Calculated properties

Crystal & Space group & System & Theory & Remark & Result \\
\hline
reedmergnerite (NaSi$_3$BO$_8$) & - & (100) slab & r²SCAN+rVV10 & - & semilocal ionisation potential IP = E$_{vac}$ − E$_V$ 7.75 eV; semilocal EA 1.77 eV \\
YAlO$_3$ & R$\bar{3}$c & (11$\bar{2}$0) slab, against: GaAs & r2SCAN & about 0.8 eV less on a face of like energy & semilocal ionisation potential IP = E$_{vac}$ − E$_V$ 6.99 eV; semilocal EA 1.30 eV \\
ZnSnF6 & Fm-3m & (100) surface & r²SCAN+rVV10 & the crystal distorts in a learned potential & semilocal ionisation potential IP = E$_{vac}$ − E$_V$ 10.32 eV; semilocal EA 5.98 eV \\
Mg3NiO4 & Pm-3m & (100) surface, against: Si & r²SCAN+U+rVV10 & from the mean of two faces 0.4 eV apart & semilocal ionisation potential IP = E$_{vac}$ − E$_V$ 5.27 eV; semilocal EA 1.36 eV \\
PtV$_5$F$_{24}$ & P$\bar{1}$ & (001) slab & r²SCAN+rVV10 & - & semilocal ionisation potential IP = E$_{vac}$ − E$_V$ 8.56 eV; semilocal EA 7.21 eV \\
rynersonite (CaTa$_2$O$_6$) & - & (201) slab, against: InP & r2SCAN & - & semilocal ionisation potential IP = E$_{vac}$ − E$_V$ 6.80 eV; semilocal EA 2.71 eV \\
AlV(P$_2$O$_7$)$_2$ & P2$_1$ & (001) slab & r²SCAN+rVV10 & a learned potential puts a cut that couldn't be used 0.16 J/m² lower & semilocal ionisation potential IP = E$_{vac}$ − E$_V$ 9.15 eV; semilocal EA 7.76 eV \\
Sr$_4$AsI$_5$ & P2/m & (001) slab & r²SCAN+rVV10 & - & semilocal ionisation potential IP = E$_{vac}$ − E$_V$ 5.47 eV; semilocal EA 3.46 eV \\
SrCa$_3$O$_2$(O$_2$)$_2$ & P4/nmm & (001) slab & r²SCAN+rVV10 & the crystal distorts in a learned potential & semilocal ionisation potential IP = E$_{vac}$ − E$_V$ 5.27 eV; semilocal EA 2.00 eV \\
Ca$_2$BeGeSiO$_7$ & P2$_1$ & (10$\bar{1}$) slab & r²SCAN+rVV10 & about 0.7 eV more on a face of like energy & semilocal ionisation potential IP = E$_{vac}$ − E$_V$ 6.99 eV; semilocal EA 1.99 eV \\
LuHfTaO$_6$ & P2$_1$2$_1$2$_1$ & (201) slab, against: GaAs & r2SCAN & about 0.8 eV more on a face of like energy & semilocal ionisation potential IP = E$_{vac}$ − E$_V$ 6.75 eV; semilocal EA 2.11 eV \\
Ti$_6$Sn$_4$W$_3$MoO$_{32}$ & P1 & (001) slab & r2SCAN & from the mean of two unlike faces & semilocal ionisation potential IP = E$_{vac}$ − E$_V$ 8.90 eV; semilocal EA 6.89 eV \\
Li$_3$YIn$_2$S$_6$ & C2/m & (131) slab, atoms: as cut, against: water & r²SCAN+rVV10 & - & semilocal ionisation potential IP = E$_{vac}$ − E$_V$ 5.22 eV; semilocal EA 2.89 eV \\
SrSnF$_6$ & P4$_2$/m & (102) slab, atoms: as cut, against: CdTe & r²SCAN+rVV10 & - & semilocal ionisation potential IP = E$_{vac}$ − E$_V$ 10.22 eV; semilocal EA 4.30 eV; conduction band offset relative to CdTe (semilocal DFT) 0.04 eV; E$_v$(CdTe) − E$_v$ at the semilocal DFT level 4.72 eV; limiting barrier height for carriers from CdTe without a hybrid functional 0.04 eV \\
SnGe$_4$O(AsO$_4$)$_6$ & R$\bar{3}$ & (11$\bar{2}$0) slab & r²SCAN+rVV10 & - & semilocal ionisation potential IP = E$_{vac}$ − E$_V$ 9.61 eV; semilocal EA 6.04 eV \\
V$_2$W$_8$Mo$_2$O$_{35}$ & P$\bar{1}$ & (001) slab & r²SCAN+rVV10 & - & semilocal ionisation potential IP = E$_{vac}$ − E$_V$ 8.55 eV; semilocal EA 7.13 eV \\